Crystal; Space group; Case; Functional; Remark; Result; measured
ordered CoS₀.₂₅Te₀.₇₅; P4mm; -; r2SCAN+rVV10; -; "mass per unit volume 6.988 g/cm³; mean nearest-neighbour (NN) spacing 2.343 Å; lattice constant a 3.655 Å; c-axis lattice parameter 11.57 Å; average distance from the Co site to the atoms in its nearest-neighbour shell 2.444 Å"; -
ordered In₀.₈₇₅Al₀.₁₂₅Sb; Pmm2; -; r2SCAN; -; mass per unit volume 6.806 g/cm³; -
Co₃PtN; P-4m2; -; PBEsol; not the ground state; "mass per unit volume 12.28 g/cm³; mean nearest-neighbour (NN) spacing 2.018 Å; lattice constant a 3.739 Å; c-axis lattice parameter 3.733 Å; mean bond length between the Co site and its 2 nearest neighbours 1.869 Å"; -
Ag₂SbAsSe₄; Imma; -; r2SCAN; -; "mass per unit volume 6.686 g/cm³; mean nearest-neighbour (NN) spacing 2.796 Å; lattice constant a 7.930 Å; unit-cell edge length b 8.078 Å; c-axis lattice parameter 11.29 Å; mean bond length between the Sb site and its 6 nearest neighbours 2.859 Å"; -
cubic Ag₃PO₄; -; +2.25% (001) biaxial strain; HSE06; -; "mass per unit volume 6.131 g/cm³; mean nearest-neighbour (NN) spacing 1.860 Å; minimum first-shell distance around O 1.548 Å; first-shell O bond distance (max.) 1.548 Å; out-of-plane strain ε⊥ for the (001) orientation -2.494 %"; unstrained Ag3PO4 (cubic, P-43n): density = 6.37 g/cm³ (298 K)
Cu2CdSnSe4; Ama2; -; r2SCAN; -; "mass per unit volume 5.665 g/cm³; mean nearest-neighbour (NN) spacing 2.451 Å; lattice constant a 8.227 Å; unit-cell edge length b 8.271 Å; c-axis lattice parameter 11.62 Å"; Cu2CdSnSe4 (tetragonal, I-42m): density = 5.77 g/cm³
Ni₃Ga; I4/mmm; -; PBEsol; -; "mass per unit volume 9.221 g/cm³; mean nearest-neighbour (NN) spacing 2.472 Å; lattice constant a 3.632 Å; c-axis lattice parameter 6.710 Å; mean bond length between the Ni site and its 14 nearest neighbours 2.626 Å"; -
Cd₅OTe₄; I-4m2; -; r2SCAN; -; "mass per unit volume 5.993 g/cm³; mean nearest-neighbour (NN) spacing 2.672 Å; lattice constant a 4.489 Å; c-axis lattice parameter 29.94 Å; mean bond length between the Te site and its 4 nearest neighbours 2.824 Å"; -
SnPtNi₆; P4/mmm; -; r2SCAN; -; "mass per unit volume 11.29 g/cm³; mean nearest-neighbour (NN) spacing 2.560 Å; lattice constant a 3.663 Å; c-axis lattice parameter 14.60 Å; mean bond length between the Pt site and its 12 nearest neighbours 2.568 Å"; -
Zr₈V; I4/mmm; -; PBEsol; -; "mass per unit volume 6.847 g/cm³; mean nearest-neighbour (NN) spacing 2.938 Å; lattice constant a 10.98 Å; c-axis lattice parameter 3.142 Å; average distance from the Zr site to the atoms in its nearest-neighbour shell 3.158 Å"; -
Ti₂Nb₂Ge₃; R-3m; -; r2SCAN; -; "mass per unit volume 6.564 g/cm³; mean nearest-neighbour (NN) spacing 2.585 Å; lattice constant a 3.953 Å; c-axis lattice parameter 28.01 Å; mean bond length between the Ge site and its 6 nearest neighbours 2.612 Å"; -
CdS; Cmcm; -; r2SCAN+rVV10; -; "mass per unit volume 5.556 g/cm³; mean nearest-neighbour (NN) spacing 2.664 Å; lattice constant a 3.713 Å; unit-cell edge length b 12.28 Å; c-axis lattice parameter 3.789 Å; mean bond length between the Cd site and its 5 nearest neighbours 2.666 Å"; CdS (hexagonal, P63mc): density = 4.83 g/cm³ (293 K)
SnO₂; I-42d; -; PBEsol; -; "mass per unit volume 3.796 g/cm³; mean nearest-neighbour (NN) spacing 1.955 Å; lattice constant a 5.791 Å; c-axis lattice parameter 7.863 Å; mean bond length between the Sn site and its 4 nearest neighbours 1.955 Å"; SnO2 (tetragonal, P42/mnm): density = 7 g/cm³
ordered Cs₁.₅Rb₀.₅KBi; P3m1; -; HSE06; -; "mass per unit volume 3.831 g/cm³; mean nearest-neighbour (NN) spacing 3.836 Å; lattice constant a 6.367 Å; c-axis lattice parameter 12.11 Å; mean bond length between the Bi site and its 11 nearest neighbours 4.022 Å"; -
La4ZnAg2Ga; R3m; R3m order with 75% unlike pairs; r2SCAN; -; "mass per unit volume 6.893 g/cm³; mean nearest-neighbour (NN) spacing 3.252 Å; lattice constant a 5.360 Å; c-axis lattice parameter 52.66 Å"; -
LaRu2Ge; Cmcm; -; PBEsol; -; "mass per unit volume 8.911 g/cm³; mean nearest-neighbour (NN) spacing 2.578 Å; lattice constant a 4.331 Å; unit-cell edge length b 16.59 Å; c-axis lattice parameter 4.292 Å; mean bond length between the Ge site and its 5 nearest neighbours 2.467 Å"; -
CaSiOSe2; P212121; -; HSE06; -; "mass per unit volume 3.575 g/cm³; mean nearest-neighbour (NN) spacing 2.046 Å; lattice constant a 4.583 Å; unit-cell edge length b 8.052 Å; c-axis lattice parameter 12.19 Å; average distance from the Ca site to the atoms in its nearest-neighbour shell 2.476 Å"; -
Ag₂SnTiTe₄; Fmm2; -; PBEsol; -; "mass per unit volume 5.736 g/cm³; mean nearest-neighbour (NN) spacing 2.684 Å; lattice constant a 8.851 Å; unit-cell edge length b 9.566 Å; c-axis lattice parameter 12.21 Å; mean bond length between the Ti site and its 4 nearest neighbours 2.608 Å"; -
FeNiS; P-3m1; -; rev-vdW-DF2; -; "mass per unit volume 6.421 g/cm³; mean nearest-neighbour (NN) spacing 2.166 Å; lattice constant a 3.731 Å; c-axis lattice parameter 6.291 Å; mean bond length between the S site and its 7 nearest neighbours 2.225 Å"; -
Ag₆Bi₂SC₄O₁₆; Fd-3; -; r2SCAN; -; "mass per unit volume 5.788 g/cm³; mean nearest-neighbour (NN) spacing 1.639 Å; lattice constant a 14.76 Å; mean bond length between the Ag site and its 6 nearest neighbours 2.506 Å"; -
Cd₃Sn₂SSe₄; R3m; -; r2SCAN; -; "mass per unit volume 4.938 g/cm³; mean nearest-neighbour (NN) spacing 2.688 Å; lattice constant a 4.258 Å; c-axis lattice parameter 59.26 Å; mean bond length between the Sn site and its 4 nearest neighbours 2.925 Å"; -
CuNiSn₈; C222; -; r2SCAN; -; "mass per unit volume 7.622 g/cm³; mean nearest-neighbour (NN) spacing 2.718 Å; lattice constant a 6.308 Å; unit-cell edge length b 11.70 Å; c-axis lattice parameter 6.327 Å; mean bond length between the Ni site and its 8 nearest neighbours 2.712 Å"; -
Ga₂SSeTe; Pm; -; r2SCAN+D3(BJ); -; "mass per unit volume 5.114 g/cm³; mean nearest-neighbour (NN) spacing 2.409 Å; lattice constant a 6.581 Å; unit-cell edge length b 3.883 Å; c-axis lattice parameter 9.885 Å; lattice angle β of the conventional cell 103.6 deg"; -
LaNi₄Ga₂Al; R-3m; -; PBEsol; -; "mass per unit volume 7.623 g/cm³; mean nearest-neighbour (NN) spacing 2.461 Å; lattice constant a 4.023 Å; c-axis lattice parameter 25.18 Å; mean bond length between the La site and its 14 nearest neighbours 3.201 Å"; -